Calculated properties

With HSE06, we obtain for Ge2 Pd2 Th1 (I4/mmm, no. 139) a theoretical band gap of 0.0 eV.